Ag₃Ta in P6̄m2
functional: DFT (PBEsol)
elastic constant C13: 85.25 GPa
elastic constant C33: 225.4 GPa
elastic constant C44: 34.72 GPa
Poisson's ratio (Hill average): 0.365
longitudinal speed of sound in a polycrystal: 3.996 km/s
transverse speed of sound in a polycrystal: 1.843 km/s

LiVPtHg in F-43m
functional: r2SCAN meta-GGA
formation energy: -0.16 eV/atom

SrSnTeO6 in P312
functional: HSE06 hybrid DFT
theoretical band gap: 4.66 eV

NaC in P-6m2
functional: r2SCAN meta-GGA
density: 2.216 g/cm³
mean distance to the nearest neighbour: 2.550 Å
lattice constant a: 2.756 Å
lattice constant c: 3.985 Å
shortest distance from Na to another atom: 2.550 Å
measured: NaC (I41/acd): density 1.58 g/cm³ (288 K)

PdIn in Pnma
functional: DFT-LDA
density of states within about 0.4 eV of the Fermi level: 0.377 states/eV per atom

La₂NaTe₄Tl in P2/m
functional: PET-OMat-S (machine-learned potential)
formation energy: -1.29 eV/atom

Pt2Ni3CuAl6 in Amm2
functional: r2SCAN meta-GGA
lattice constant a: 2.939 Å
lattice constant b: 5.954 Å
lattice constant c: 17.58 Å
density: 8.550 g/cm³
mean distance to the nearest neighbour: 2.517 Å

cuprous dichromate (Cu₂Cr₂O₇) in C2/m
functional: r2SCAN meta-GGA
formation energy: -1.43 eV/atom

MnRh₂S₄ in Fd3̄m
functional: AM05
remark: doubtful: it includes the strain energy of another functional's geometry
formation energy: -0.47 eV/atom

Ni2Ag2Sn3 in Amm2
functional: DFT-LDA
formation energy: 0.05 eV/atom

Ca₃Cu₄In₂ in C2/m
functional: PET-OMAD-S (machine-learned potential)
volume: 21.1 Å³/atom

Ag₅Nb in P4/mmm
functional: WC
remark: doubtful: it includes the strain energy of another functional's geometry
formation energy: 0.10 eV/atom

Ag₂GaSbSe₄ in Fmm2
functional: SevenNet-l3i5 (machine-learned potential)
energy relative to the I-4 order: 0.790 meV/atom

Ga₂SSe₂ in R3m
functional: vdW-DF-cx
remark: doubtful: the cells may differ in a second way, such as a distortion that only some of them made, so their differences needn't come from the stated change
elastic constant C13: 18.94 GPa
elastic constant C33: 51.35 GPa
elastic constant C44: 11.45 GPa

BaO₃Tl in Pm3̄m
functional: MACE-MPA-0 (machine-learned potential)
formation energy: -1.43 eV/atom

AgMgY₂ in I4̄m2
functional: OFR2
remark: doubtful: it includes the strain energy of another functional's geometry
energy relative to the P4mm order: 13.77 meV/atom

GeBi2Se4, sheet
functional: r2SCAN meta-GGA
remark: doubtful
electron affinity: 4.72 eV

Br₄HgPbTl₂ in C2/m
functional: r2SCAN meta-GGA
mean electron effective mass: 0.35 m_e

Sc₂SeTe₂ in R3̄m
functional: r2SCAN+rVV10
formation energy: -1.56 eV/atom

germanium disulphide (GeS₂) in P4₂/nmc
functional: rVV10
elastic constant C33: 32.15 GPa
elastic constant C44: 11.23 GPa
Poisson's ratio (Hill average): 0.286

Al₄Pt₂V in R3̄m
functional: MACE-MPA-0 (machine-learned potential)
remark: not the ground state
bulk modulus: 156 GPa

CoGeNiSi in Pm, under biaxial strain of +0.5% in the (001) plane
functional: LAK
theoretical band gap: 0.00 eV

BiRbZn in P4/nmm
functional: PET-MAD-S 1.6 (machine-learned potential)
bulk modulus: 19 GPa

Ag₅AlZn₄ in P4/mmm
functional: optB88-vdW
density of states within about 0.2 eV of the Fermi level: 0.240 states/eV per atom

Ca₂H₂O₃ in P3̄m1, uniaxially strained by +0.8% along [112̄0]
functional: HSE06 hybrid DFT
theoretical smallest direct gap: 5.616 eV
median energy of the optical transitions: 11.69 eV

CrGeO₃ in Pmma, AFM, alternating (100) planes
functional: MN12-SX
theoretical smallest direct gap: 1.195 eV
largest spin moment on one atom: 3.681 μB

Ca₄Cu₅In₂Zn in Amm2
functional: r2SCAN meta-GGA
density: 5.485 g/cm³
mean distance to the nearest neighbour: 2.802 Å
lattice constant a: 8.820 Å
lattice constant b: 5.552 Å
lattice constant c: 9.558 Å
mean distance from the In site to its 6 nearest neighbours: 2.775 Å

SnTe₄Zn₂ in I4̄2m
functional: PET-OMAD-S (machine-learned potential)
lowest optical phonon at the zone centre (negative if imaginary): 55.70 cm⁻¹

AsIn₂P in P3̄m1, P3̄m1-ordered, unlike-pair fraction 12%
functional: DFT (PBEsol)
density of states within about 0.4 eV of the Fermi level: 0.398 states/eV per atom

Co5Al3 in P3m1
functional: r2SCAN meta-GGA
remark: doubtful; without LO-TO splitting
highest zone-center phonon frequency: 374 cm-1

γ-trititanium pentaoxide, sheared by +1.5% between the [010] and [100] axes
functional: MACE-MPA-0 (machine-learned potential)
energy relative to the unstrained cell: 0.420 meV/atom
shear stress: 0.822 GPa

FInSe in C2/m
functional: RPA@r2SCAN
formation energy: -1.50 eV/atom